Simulation summary

As1 Ga3 P1 Sb1 in C222₁ by PBEsol → electron effective mass 0.04 m_e
Ag1 Cu2 Sb1 Te4 in I4̄2m, at 2 GPa by PET-OMat-S (machine-learned potential) → volume 29 Å³/atom